First-principles data

(100)-oriented KPbF₂Br surface (Cmcm), 8.9 Å film by r2SCAN meta-GGA => surface energy 0.35 J/m2
(110)-oriented V₃W surface (Fm3̄m), 8.5 Å film by HSE06 hybrid DFT (remark: doubtful: it includes the strain energy of another functional's geometry) => surface energy 2.89 J/m2